Q: What does HSE06 give for Cr4N [Cmmm] (at 5 GPa)?
A: The lowest optical phonon at the zone centre (negative if imaginary) is -188.3 cm⁻¹.

Task: estimate the PBEsol0 result for trigonal Pb5CdSe3Te3 [P3m1].
Answer: computed smallest direct gap 1.511 eV, shear modulus (Hill average) 21.39 GPa, Young's modulus (Hill average) 56.64 GPa, elastic constant C11 76.50 GPa, elastic constant C12 43.77 GPa and elastic constant C13 41.78 GPa

Q: What does SCAN give for tetragonal HfCdZn4 [P4/mmm]?
A: The density of states within about 0.2 eV of the Fermi level is 0.272 states/eV per atom.

Task: estimate the HSE06 result for monoclinic Cu5In [C2/m] ((001) plane strained biaxially by +3%, remaining dimensions unchanged).
Answer: density of states within about 0.2 eV of the Fermi level 0.249 states/eV per atom, energy relative to the unstrained cell 17.79 meV/atom and mean in-plane stress, positive in tension 6.444 GPa

Task: estimate the LDA result for monoclinic Ag2CdGeSeS3 [Cm] (remark: doubtful: it includes the strain energy of another functional's geometry).
Answer: energy of mixing from Ag2CdGeS4 and Ag2CdGeSe4 in the I-42m structure 1.623 meV/atom

Task: estimate the vdW-DF2 result for rhombohedral NaGeCl3 [R3c] (remark: doubtful).
Answer: mean electron mass 0.90 m_e

Q: What does r²SCAN+rVV10 give for CoPt [Pmma] (remark: not the ground state)?
A: The net moment is 0.0 μB/atom.
As measured, CoPt (L1_0, P4/mmm) has a saturation moment per atom of 0.95 μB (sample only partially ordered, neutron diffraction).

Q: What does HSE06 give for orthorhombic Rb2ZrClI2Br3 [Fmm2]?
A: The mean distance from I to its nearest neighbour is 2.890 Å.